First-principles data

r²SCAN+rVV10 gives LiBrCl2 (C2/m, #12) a theoretical density of 2.89 g/cm³, a decomposition energy ΔEd (compound minus competing phases) of 30 meV per atom and an atomization energy per atom of 2.53 eV per atom.
r2SCAN predicts that CsKTa2S6 (R3m, #160) has a theoretical density of 4.98 g/cm³ and an atomization energy per atom of 4.71 eV per atom.
r²SCAN+rVV10 predicts that K2NaBi (Fm-3m, #225) has a theoretical density of 3.48 g/cm³, a decomposition energy ΔEd (compound minus competing phases) of 131 meV per atom and an atomization energy per atom of 1.78 eV per atom.
r2SCAN gives WO3 (R3c, #161) a theoretical density of 7.15 g/cm³, a decomposition energy ΔEd (compound minus competing phases) of 10 meV per atom and an atomization energy per atom of 6.43 eV per atom. In the lab, WO3 (P21/c) shows a density of 7.16 g/cm³ and a cohesive energy of 2439.8 kJ/mol (standard enthalpy of atomisation at 298 K).
r2SCAN predicts that NaSbS2 (Pm, #6) has a theoretical density of 3.57 g/cm³, a decomposition energy ΔEd (compound minus competing phases) of 31 meV per atom and an atomization energy per atom of 3.16 eV per atom. In the lab, NaSbS2 (β, NaCl type, high-temperature modification, Fm-3m) shows a density of 3.6 g/cm³ (X-ray density).
r2SCAN gives BN (P-6m2, #187) a theoretical density of 2.22 g/cm³, a decomposition energy ΔEd (compound minus competing phases) of -1241 meV per atom and an atomization energy per atom of 6.87 eV per atom. As measured, BN (cubic (c-BN), F-43m) has a density of 3.49 g/cm³. As measured, BN (phase not stated) has a cohesive energy of 6.68 eV per atom (tetrahedrally bonded form).
r²SCAN+rVV10 predicts that Tl2PdSe2 (Cmcm, #63) has a theoretical density of 8.45 g/cm³ and an atomization energy per atom of 3.31 eV per atom.
r²SCAN+rVV10 predicts that WTeO5 (P2_1, #4) has a theoretical density of 6.78 g/cm³, a decomposition energy ΔEd (compound minus competing phases) of 23 meV per atom and an atomization energy per atom of 5.38 eV per atom.